First-principles data

formula & case & theory & remark & defect formation energy E^f[X^q] for q = 0 [eV] & defect formation energy E^f[X^q] for q = -2 [eV] \\
\hline
interstitial molecular O$_{2}$ in low-density amorphous InGaZnO$_{4}$ (ρ = 5.53 g/cm³) & void-adjacent site where it sits as triplet O$_{2}$ in charge state 0, neither O bonded to a metal, E$_{F}$ at the CBM, relative to O$_{2}$ gas & HSE06 & a learned potential made the glass; not checked against measurements, and a related check on crystals missed; without dispersion; one site in one model & 0.63 & -0.48 \\